tetragonal (P42/nmc) HfO2 with Gd on 3.12% of the cation sites and F on 1.56% of the anion sites, stress-free, one quasi-random Hf31GdO63F cell by r2SCAN+rVV10 -> effective coordination number of F 3.2, mean bond length of F 2.254 Å
the gas-phase dissociative ionization e⁻ + GaH(OiPr) → GaH⁺ + OiPr + 2 e⁻ by PBE0-D3(BJ)//ωB97X-D3(BJ) (remark: not checked against measurements) -> thermochemical threshold energy at 0 K 10.70 eV
gaseous AlMe(NCO)⁻, singlet, anion of: (isocyanato)(methyl)aluminium by ωB97X-D3(BJ) -> zero-point energy 1.283 eV, lowest harmonic wavenumber 48 cm-1, highest harmonic wavenumber 3083 cm-1
Al + Y system (two neutral atoms in free space), lowest state identified, atoms colliding head-on, vs. initial relative kinetic energy by scalar-relativistic Hartree-Fock (remark: not checked against measurements) -> distance of closest approach (at 1 eV) 2.217 Å, distance of closest approach (at 3 eV) 2.010 Å, distance of closest approach (at 10 eV) 1.670 Å, distance of closest approach (at 30 eV) 1.350 Å, distance of closest approach (at 100 eV) 1.026 Å, distance of closest approach (at 300 eV) 0.738 Å